Computed values

[HSE06 at r²SCAN's lattice] ZB GaAs, Be-Se pair (Be_{Ga}–Se_{As}), C3v-symmetric defect, net charge 0: Be–As separation averaged over 3 neighbours of the defect's beryllium atom (64-site supercell, single-k-point sampling) = 2.275 Å